DFT results

Task: estimate the r2SCAN meta-GGA result for BaPd3Sn2 (space group P6mm).
Answer: density 8.51 g/cm³, energy above competing phases 42 meV/atom, cohesive energy 4.13 eV/atom and states at Fermi level 0.40 per eV per atom

Q: What does G0W0 with spin-orbit coupling give for mercury(II) hexafluorosilicate (space group R-3)?
A: The calculated band gap is 7.1 eV.

Q: What does rev-vdW-DF2 give for Bi2 In1 Te4 (space group R-3m)?
A: The magnetic moment is 0.0 μB/atom.

Q: What does r2SCAN+rVV10 give for ordered AgGaSe0.5S1.5 (space group C2)?
A: The magnetic moment is 0.0 μB/atom.

Task: estimate the RPBE result for a (10-14) slab of As1 La2 Sn1 (space group R-3m).
Answer: adsorption energy of H by RPBE -0.23 eV

Task: estimate the r2SCAN+rVV10 result for Zr3Bi2Te (space group P63/mmc).
Answer: magnetic moment 0.0 μB/atom

Task: estimate the DFT-LDA result for Pt13B2 (space group P-1).
Answer: magnetic moment 0.0 μB/atom

Task: estimate the r2SCAN meta-GGA result for the (110) surface of Hf3Al2N (space group P4132).
Answer: work function 3.9 eV

Q: What does r2SCAN meta-GGA give for KNa2AsO4 (space group I-42m)?
A: The magnetic moment is 0.0 μB/atom.

Q: What does a fit to the RPA's screening (on r2SCAN's bands) give for wurtzite zinc selenide?
A: The inverse range of the screening is 1.22 Å⁻¹.

Task: estimate the the study of a defect (r2SCAN+rVV10, against HSE06's band edges) result for interstitial Au in In7AlSb8 (space group F-43m).
Answer: defect's formation energy in mid-gap, under the growth that favours it 1.49 eV and interstitial's formation energy in mid-gap, from its element 1.08 eV

Q: What does r2SCAN+rVV10 give for C5H8O4 (space group P2_1/c)?
A: The magnetic moment is 0.0 μB/atom.